Calculated properties

Crystal	Space group	Theory	Calculated band gap [eV]
MgCu4S4Se	R3m	DFT-PBEsol	0.00